Calculated properties

When a neutral Mo vacancy (site 1 of 2) in WMoS3Te [Imm2] (24-atom cell) is calculated with LDA (remark: doubtful: the moment doesn't fit the electron count, so bands are partly filled on this k-mesh), the cell spin magnetic moment is 0.950 Bohr magnetons and the largest local spin magnetic moment μ_spin is 0.151 Bohr magnetons.